H-saturated Si(100)-(2×1) dimer surface, one H per dimer atom, reaction Si-H* + SiPh(OMe)3 → Si-SiPh(OMe)2* + MeOH (ligand exchange on a hydrogen-ended surface), 1.18 nm² cell | r2SCAN+rVV10 | difference in zero-point energy between the transition state and the adsorbed state 0.05 eV | zero-point correction to E_TS, with the separated reactants as the zero of energy 0.05 eV | ZPE shift of the initial-state adsorption energy (before reaction) 0.01 eV | zero-point vibrational energy (ZPVE) correction to the reaction energy between separated reactants and separated products 0.03 eV
α-cristobalite SiO2(101) with 4.9 Si-H per nm², etch step (*O)3SiH + HF(g) → (*O)3SiF + H2(g) (HF replacing H), 1.63 nm² cell | r2SCAN+rVV10 | change in zero-point energy from the adsorbed reactant to the transition state -0.09 eV | ZPE correction to E_TS (referenced to the separated reactants) -0.02 eV | zero-point energy term in the adsorption energy of the pre-reaction complex 0.07 eV | zero-point contribution to ΔE_rxn from separated reactants to separated products -0.14 eV
bare Ge(001)-2×1 surface, reaction BH3(g) → BH2* + H* (dissociative adsorption; BH2 goes to the Ge atom and H to the Si atom) at the two atoms of one dimer (bare Ge and bare Si), 2.56 nm² cell | r2SCAN+rVV10 | difference in zero-point energy between the transition state and the adsorbed state -0.05 eV | zero-point correction to E_TS, with the separated reactants as the zero of energy 0.05 eV | ZPE shift of the initial-state adsorption energy (before reaction) 0.10 eV
step-and-terrace 4H-SiC(000-1) surface, H-covered, with a step height of one bilayer, reaction AlCH3(g) + H* → AlH(CH3)* (insertion in a surface bond) at a surface Si atom at a step's edge, 2.62 nm² cell | r2SCAN+rVV10 | difference in zero-point energy between the transition state and the adsorbed state -0.02 eV | zero-point correction to E_TS, with the separated reactants as the zero of energy 0.02 eV | ZPE shift of the initial-state adsorption energy (before reaction) 0.04 eV | ZPE(product) − ZPE(separated reactants) 0.04 eV
H-passivated InN(0001), reaction Mg(C5H5)2(g) + H* → MgC5H5* + C5H6(g) (exchange with a surface group; the molecule's C atom bonds to the surface group's H atom, and the rest of the molecule stays on the surface) at a surface In atom, H on three top atoms in four, 1.30 nm² cell | r2SCAN+rVV10 | zero-point correction to the activation barrier (from an intermediate) -0.06 eV | zero-point correction to E_TS, with the separated reactants as the zero of energy -0.04 eV | ZPE shift of the initial-state adsorption energy (before reaction) 0.03 eV | zero-point vibrational energy (ZPVE) correction to the reaction energy between separated reactants and separated products 0.08 eV
NH2- and H-covered GaN(10-10), each outermost Ga bearing one NH2 and each outermost N one H, reaction N-H* + HfCl4 → N-HfCl3* + HCl (first ligand exchange), 0.99 nm² cell | r2SCAN+rVV10 | difference in zero-point energy between the transition state and the adsorbed state -0.04 eV | zero-point correction to E_TS, with the separated reactants as the zero of energy 0.02 eV | ZPE shift of the initial-state adsorption energy (before reaction) 0.06 eV | zero-point vibrational energy (ZPVE) correction to the reaction energy between separated reactants and separated products -0.14 eV
0.5 ML O/Mo(110) in the (2×1) phase with O in threefold hollows, reaction MeOH → OMe* + H* (dissociative adsorption), 1.12 nm² cell | r2SCAN+rVV10 | difference in zero-point energy between the transition state and the adsorbed state -0.13 eV | zero-point correction to E_TS, with the separated reactants as the zero of energy -0.07 eV | ZPE shift of the initial-state adsorption energy (before reaction) 0.07 eV | ZPE(product) − ZPE(separated reactants) 0.04 eV
Ge(110) with H termination away from the reaction site, reaction CH3* + H* → CH4(g) (recombinative desorption) at two bonded surface atoms (Ge-CH3 and Ge-H), 1.36 nm² cell | r2SCAN+rVV10 (remark: the surface rearranged as it relaxed) | ZPE correction to the barrier -0.09 eV | difference in zero-point energy between the separated products and the reactant state (products minus reactant) 0.02 eV
hydroxylated α-Al2O3(0001), with 15.3 bridging OH per nm², reaction O-H* + O-AlMeCl* → (O)2AlCl* + CH4 (later ligand exchange; following O-H* + AlMe2Cl → O-AlMeCl* + CH4; the grafted Al is bonded to one O and two OH of the surface), 1.37 nm² cell | r2SCAN+rVV10 | ZPE correction to the barrier -0.12 eV | difference in zero-point energy between the separated products and the reactant state (products minus reactant) -0.05 eV
uncovered (10-10) surface of beta-phase Si3N4, etch step *NH + HBr(g) → Br (on 1 Si) + *NH-H (HBr splitting its H-Br bond; once the site has reacted with 1 HBr), 1.32 nm² cell | r2SCAN+rVV10 | change in zero-point energy from the adsorbed reactant to the transition state 0.00 eV | ZPE correction to E_TS (referenced to the separated reactants) 0.04 eV | zero-point energy term in the adsorption energy of the pre-reaction complex 0.04 eV
bare bixbyite In2O3(111), etch step CH3F(g) → CH3 (on 1 O) + F (on 2 In) (CH3F breaking its C-F bond), 1.78 nm² cell | r2SCAN+rVV10 | change in zero-point energy from the adsorbed reactant to the transition state -0.08 eV | ZPE correction to E_TS (referenced to the separated reactants) -0.04 eV | zero-point energy term in the adsorption energy of the pre-reaction complex 0.04 eV | ZPE correction to ΔE_rxn (product relative to separated reactants) 0.05 eV